We ran PBEsol on VW (space group No. 67) (on the lattice of TaW) and found that its calculated E_g is 0.00 eV.
We ran PBEsol on Y₃CuSi₂Al₃ (space group No. 189) (on the lattice of Y3CuGa2Al3) and found that its calculated E_g is 0.00 eV.